{"formula": "ScOF", "sg": "Pnma", "case": "N substituting for O, 1 in 16", "xc": "r2SCAN+rVV10", "net spin magnetic moment per cell [μ_B]": 1, "maximum atom-resolved spin moment [μ_B]": 0.736}
{"formula": "Mo3S4", "sg": "R-3", "case": "I substituting for S (4-fold site), 1 in 16", "xc": "LDA", "remark": "doubtful: it includes the strain energy of another functional's geometry", "ΔE_sub [eV]": 1.2}
{"formula": "BaS₃(100) surface", "sg": "Aea2", "case": "slab thickness = 10.3 Å", "xc": "TASK", "ionization energy [eV]": 4.4}
{"formula": "stannite Cu₂CdSnS₄", "sg": "I-42m", "xc": "r2SCAN", "calculated widest band gap in the vicinity of the Fermi level [eV]": 0.466, "calculated electronic gap between occupied and empty levels [eV]": 0.286, "experiment": "band gap = 1.24 eV (stannite, 300 K, direct, average or recommended value)"}